| Crystal | Symmetry | Method | Volume [Å³ per atom] |
|---|---|---|---|
| NaInC₂O₆ | Pbca | HSE06 | 11.8 |
| intermetallic YMgRh₄ | F-43m | r²SCAN | 16.8 |
| CeRuN₂ (cerium ruthenium nitride) | P4/mmm | r²SCAN | 12.9 |
| intermetallic MgHfOs₂ | Fm-3m | r²SCAN | 16.0 |